Formula  Space group  System  Functional  Remark  Highest optical phonon frequency at Γ [1/cm]
tetragonal RuRh2Pt  No. 119  uniaxial [001] strain of +0.5%  hybrid DFT (HSE06)  without LO-TO splitting  219
triclinic LaSeO3F  No. 2  -  DFT (PBEsol)  without LO-TO splitting  820